DFT results

| crystal | space group | functional | result |
|---|---|---|---|
| Zn7O2(AsO6)(AsO4) | No. 74 | r²SCAN | zinc 3d occupation number per atom 9.9; centre of gravity of the occupied Zn 3d states with respect to the top of the valence band -5.08 eV; arsenic 4s occupation number per atom 0.6; centre of gravity of the occupied As 4s states with respect to the top of the valence band -10.50 eV; arsenic 4p occupation number per atom 1.2; centre of gravity of the occupied As 4p states with respect to the top of the valence band -6.57 eV |
| BaSrCuSi | No. 160 | r2SCAN+rVV10 | barium 5p occupation number per atom 6.0; EF-referenced center of mass of the occupied Ba 5p partial DOS -14.07 eV; copper 3d occupation number per atom 9.8; EF-referenced center of mass of the occupied Cu 3d partial DOS -3.16 eV; silicon 3p occupation number per atom 4.0; EF-referenced center of mass of the occupied Si 3p partial DOS -1.95 eV |
| TiMnRuSn | I-4m2 | r²SCAN | titanium 3d occupation number per atom 2.9; centre of gravity of the occupied Ti 3d states with respect to the top of the valence band -1.97 eV; manganese 3d occupation number per atom 5.7; centre of gravity of the occupied Mn 3d states with respect to the top of the valence band -3.01 eV; ruthenium 4d occupation number per atom 7.6; centre of gravity of the occupied Ru 4d states with respect to the top of the valence band -2.46 eV |
| La2Pd2Au | No. 65 | r²SCAN | lanthanum 5d occupation number per atom 2.1; EF-referenced center of mass of the occupied La 5d partial DOS -2.50 eV; lanthanum 4f occupation number per atom 0.2; EF-referenced center of mass of the occupied La 4f partial DOS -2.43 eV; palladium 4d occupation number per atom 9.2; EF-referenced center of mass of the occupied Pd 4d partial DOS -3.32 eV |
| Y3Ir2PdIn3 | No. 189 | r²SCAN | yttrium 4d occupation number per atom 2.0; EF-referenced center of mass of the occupied Y 4d partial DOS -2.51 eV; iridium 5d occupation number per atom 8.2; EF-referenced center of mass of the occupied Ir 5d partial DOS -2.33 eV; palladium 4d occupation number per atom 9.3; EF-referenced center of mass of the occupied Pd 4d partial DOS -3.45 eV |
| MgCr2F12 | P-1 | r2SCAN+U+rVV10 | chromium 3d occupation number per atom 3.6; centre of gravity of the occupied Cr 3d states with respect to the top of the valence band -4.57 eV; fluorine 2p occupation number per atom 5.5; centre of gravity of the occupied F 2p states with respect to the top of the valence band -3.08 eV |
| Y2CoIrSi4 | No. 38 | r²SCAN | yttrium 4d occupation number per atom 2.2; EF-referenced center of mass of the occupied Y 4d partial DOS -2.86 eV; cobalt 3d occupation number per atom 8.1; EF-referenced center of mass of the occupied Co 3d partial DOS -1.80 eV; iridium 5d occupation number per atom 8.2; EF-referenced center of mass of the occupied Ir 5d partial DOS -3.51 eV |
| La3Pt4Al7 | No. 12 | r²SCAN | lanthanum 5d occupation number per atom 2.3; EF-referenced center of mass of the occupied La 5d partial DOS -2.77 eV; lanthanum 4f occupation number per atom 0.2; EF-referenced center of mass of the occupied La 4f partial DOS -2.16 eV; platinum 5d occupation number per atom 9.0; EF-referenced center of mass of the occupied Pt 5d partial DOS -3.86 eV |
| gamma-MnSe | - | r²SCAN | manganese 3d occupation number per atom 5.3; centre of gravity of the occupied Mn 3d states with respect to the top of the valence band -2.49 eV; selenium 4p occupation number per atom 5.1; centre of gravity of the occupied Se 4p states with respect to the top of the valence band -2.51 eV |
| K2MnV4O12 | No. 14 | r2SCAN+U | potassium 3p occupation number per atom 6.0; centre of gravity of the occupied K 3p states with respect to the top of the valence band -12.45 eV; manganese 3d occupation number per atom 5.1; centre of gravity of the occupied Mn 3d states with respect to the top of the valence band -2.24 eV; vanadium 3d occupation number per atom 2.9; centre of gravity of the occupied V 3d states with respect to the top of the valence band -4.56 eV |
| TlAsI4 | C2/c | r2SCAN+rVV10 | thallium 6s occupation number per atom 2.0; centre of gravity of the occupied Tl 6s states with respect to the top of the valence band -4.15 eV; thallium 6p occupation number per atom 0.9; arsenic 4s occupation number per atom 2.0; centre of gravity of the occupied As 4s states with respect to the top of the valence band -10.13 eV; arsenic 4p occupation number per atom 2.7 |
| La3MgIn | No. 12 | r²SCAN | lanthanum 5d occupation number per atom 2.4; EF-referenced center of mass of the occupied La 5d partial DOS -1.10 eV; lanthanum 4f occupation number per atom 0.1; EF-referenced center of mass of the occupied La 4f partial DOS -0.71 eV; indium 5s occupation number per atom 1.2; EF-referenced center of mass of the occupied In 5s partial DOS -5.47 eV |